DFT results

At the r2SCAN+U level, K2FeF5 (C2/m) shows an elastic modulus c46 of 0.8 GPa.

According to r2SCAN, Y2Cu2In (P4/mbm) has an elastic modulus c11 of 115 GPa, an elastic modulus c12 of 59.5 GPa, an elastic modulus c13 of 61.1 GPa, an elastic modulus c33 of 104 GPa, an elastic modulus c44 of 43.6 GPa and an elastic modulus c66 of 31.9 GPa.

According to r2SCAN+rVV10, YScSe3 (C2/m) has an elastic modulus c11 of 97.8 GPa, an elastic modulus c12 of 26.0 GPa, an elastic modulus c13 of 26.4 GPa, an elastic modulus c22 of 102 GPa, an elastic modulus c23 of 33.1 GPa and an elastic modulus c33 of 87.8 GPa.

At the r2SCAN level, LaMo2O7F (P2/c) shows an elastic modulus c46 of -0.4 GPa.